DFT results

Formula; Symmetry; Theory; Result
tetragonal Li₂AlNF₂; P4/nmm; DFT-r2SCAN; formation energy per atom -2.5 eV/atom
NiP; P63/mmc; r2SCAN+rVV10; formation energy per atom -0.4 eV/atom
Ge2Si; P-3m1; DFT-r2SCAN; computed E_gap 0.7 eV
orthorhombic GeO₂ (010) surface; Pnma; DFT-r2SCAN; surface energy 0.6 J m-2
orthorhombic BaTi₂PdAs₄; Pbcm; DFT-r2SCAN; formation energy per atom -0.9 eV/atom
hexagonal FeSc₂AlO₆; P6̄m2; DFT-HSE06; magnetic moment per atom 0.0 Bohr magnetons per atom
monoclinic MoNi₂ZnP₃; Pm; r2SCAN+rVV10; "D_calc 6.42 g/cm3; energy above the lowest-energy combination of other phases 123 meV per atom; cohesive energy (E_coh) 4.43 eV/atom; DOS(EF) 0.28 per eV per atom"
monoclinic Ag₂BiSnO₆; C2; DFT-r2SCAN; cell volume per atom 15 Å3/atom